Computed values

## Na3Li3TePo2 [Imm2], +1.5% uniaxial strain along [001]
PBEsol results
static permittivity: 9